Computed values

Crystal	Case	Method	Remark	Result
Mo(110) with adsorbed Mo(CH3)F4	-	rev-vdW-DF2	this method missed its lab check; some starts fell apart, so it may be short-lived	reaction energy to form it from solid molybdenum and gaseous CH4, HF and H2 -3.31 eV
gaseous Mo(iPrCp)	name: (isopropylcyclopentadienyl)molybdenum	ωB97M-V without VV10//ωB97X-D3(BJ)	-	μ 1.18 D